Simulation summary

MoV2O6 in #162 (+3.6% equibiaxial strain in (0001)) was studied in TM, where its net spin moment equals 0.4 Bohr magnetons per atom. Within MS2, AuV in #221 is found to have a net spin moment of 1.2 Bohr magnetons per atom. Within DFT-PBEsol, MnFe3Pd3Ni in Pmm2 (+0.8% biaxial strain in the (001) plane) is found to have a net spin moment of 1.7 Bohr magnetons per atom. Within DFT-PBEsol, TaSn2VO8 in #71 is found to have a net spin moment of 0.2 Bohr magnetons per atom.